a shorted capacitor of wurtzite Al0.67Sc0.33N (0001) between Ti-ended TiN(111) electrodes, 8 cation planes thick, ordered alloy with zigzag chains of the rarer cation, rock-salt TiN strained to fit the film, abrupt single-domain model, with Mo in place of the metal of the electrode's first plane at its top interface, polarized toward the top interface, at the interface that the polarization points away from; r2SCAN+rVV10 (remark: not checked against measurements; the electrode is strained by up to 5.6%); interfacial Sc–Ti contact density (Sc in the film, Ti in the electrode) 14.5 per nm²; minimum distance between Sc in the film and Ti in the electrode 2.69 Å; mean contact distance d(Sc_film–Ti_electrode) 3.18 Å